Calculated properties

[PBEsol on r2SCAN geometries] Ir atom inserted into amorphous Nb₂O₅, cell average, taking the minimum-energy configuration from each cell (remark: not checked against measurements; a learned potential made the glass): (3+/+) thermodynamic transition level above the valence band edge = 1.77 eV
[PBEsol on r2SCAN geometries] Rh atom inserted into amorphous Hf₂Si₂O₅N₂, cell average, taking the minimum-energy configuration from each cell (remark: not checked against measurements; a learned potential made the glass): (+/-) thermodynamic transition level above the valence band edge = 1.57 eV
[G₀W₀@r2SCAN + r2SCAN relaxation energies] α-Al2O3 in R-3c, As on O's site (remark: an unsure finite-size correction; the host's gap may be too narrow; not converged with the cell's size; not checked against measurements): (5+/4+) thermodynamic transition level above the valence band edge = 2.85 eV, (4+/3+) thermodynamic transition level above the valence band edge = 3.59 eV
[DD-r2SCAN] BN in F-43m, Mg on B's site next to Mg on B's site, in its lowest form at each charge (remark: the pair may not be bound; not checked against measurements): (-/2-) thermodynamic transition level above the valence band edge = 2.24 eV, shift per unit pressure of the (-1/-2) defect level measured from the valence band edge, ET − EV = 4 meV/GPa, pressure coefficient of the (-1/-2) transition level relative to the conduction band, as depth below the CBM = 0 meV/GPa